Computed values

Crystal; Space group; Case; Theory; Lattice constant a [Å]; Cell length b [Å]; c [Å]; Calculated density [g cm⁻³]; Mean NN distance [Å]; Shortest N nearest-neighbour distance [Å]
C10Br8N2; No. 14; at a pressure of 1 GPa; r²SCAN+D3(BJ); 5.904; 10.44; 12.46; 3.407; 1.580; 1.174